First-principles data

formula, system, functional, sum of IAO charges on the outer-shell water molecules [e]
aqueous [MoF2(OH)3(H2O)]⁻ ion, "octahedral, triplet", ωB97M-V/SMD//B3LYP-D4 with 12 explicit outer waters, -0.27